* bare NiSi (010) substrate (Pnma axes, b < a, c), surface Ni atom (bonded to 3 Si, and to Si of the adsorbate; 0.1 Å below the adsorbate-free surface's top heavy atom) beside intact adsorbed SiH2, coverage 0.89 per nm²: RPBE ΔSCF on r2SCAN+rVV10 geometries (remark: its lab check passed, but had no case like this; the thin slab distorts; the surface is metastable, as it has a lower form; at best metastable, as a reacted form is lower; a bond of the surface opens) Ni 2p3/2 BE shift from the substrate signal -0.66 eV